Computed values

* B4C (space group Cm), Si on C's site, on the 2a site with 6 B neighbours at a mean 1.74 Å: r2SCAN meta-GGA nearest-neighbour Si–B distance, charge state 0 1.81 Å, Δr(Si) from the lattice site, q = 0 0.17 Å
* gas-phase dissociative electron attachment e⁻ + AlMeEt → AlEt + CH3⁻: PBE0-D3(BJ)//ωB97X-D3(BJ) (remark: not checked against measurements) thermodynamic threshold energy at 0 K 2.09 eV
* (101) surface of α-cristobalite SiO2 with 4.9 Q³ silanols/nm², band of the O-H stretch of hydrogen-bonded OH bonded to Si (one mode per cell) at the reacting site after the step Hf-O-H* + ZrCl4 → Hf-O-ZrCl3* + HCl (earlier: HfCl4 binds at O-H and loses Cl as HCl, then H2O replaces the grafted group's Cl with OH, releasing HCl (three times)), simulation cell of 1.6 nm²: r2SCAN+rVV10 (remark: the product may have lower forms) mean internuclear distance r of the bonds taking part in the stretch 0.974 Å, Cartesian force constant of the bonded pair projected onto the bond axis 43.6 eV/Å², hydrogen-bonding distance r(H···O) 1.88 Å
* In + Os system (two neutral atoms in free space), lowest-lying state found, classical elastic scattering, repulsive part of the interaction, Os initially at rest, vs. In lab kinetic energy: scalar-relativistic r2SCAN (remark: not checked against measurements) nuclear stopping cross-section ε_n at an incident energy of 160 eV 415 eV Å², nuclear stopping cross-section ε_n at an incident energy of 481 eV 811 eV Å², nuclear stopping cross-section ε_n at an incident energy of 1604 eV 1570 eV Å², nuclear stopping cross-section ε_n at an incident energy of 4811 eV 2660 eV Å²